Simulation summary

Ti4Pt4GeSi3 (I-42m, tetragonal), point defect Pt_Ti^× (site 2 of 2), 24-atom simulation cell by PBEsol => theoretical widest band gap in the vicinity of the Fermi level 0.252 eV, theoretical energy of the lowest unoccupied state relative to the highest occupied state 0.000 eV
Cd5Hg3Se6Te2 (P1, triclinic), point defect V_Hg^× (next to 4 Se), 32-atom simulation cell by TPSS => theoretical widest band gap in the vicinity of the Fermi level 0.443 eV, theoretical energy of the lowest unoccupied state relative to the highest occupied state 0.000 eV
Al4PAsSb2 (Cm, monoclinic) by PBEsol (remark: without LO-TO splitting) => top zone-centre optical mode 404 cm-1
ZrTaSe2Te2 (P-3m1, trigonal), point defect Te_i^×, 24-atom simulation cell by r2SCAN+D3(BJ) => maximum host-atom displacement 0.524 Å
Sc3Hf2ZrN6 (C2/m, monoclinic), point defect V_Sc^× (site 1 of 2), 36-atom simulation cell by r2SCAN => mean radial displacement of the defect's first coordination shell (positive outward) 0.111 Å, maximum host-atom displacement 0.120 Å
HfZrGe2As2 (P4mm, tetragonal), point defect V_As^× (5-fold site), 24-atom supercell, referenced to the pure elements by r2SCAN => E_form 2.36 eV
YIr2GaSi (P4/nmm) by PET-OMat-S (machine-learned potential) => bulk modulus B 159 GPa
Ir2Si (Pnma, orthorhombic), point defect Sb_Ir (site 1 of 2), site fraction 1/16 by r2SCAN => energy of substitution 2.63 eV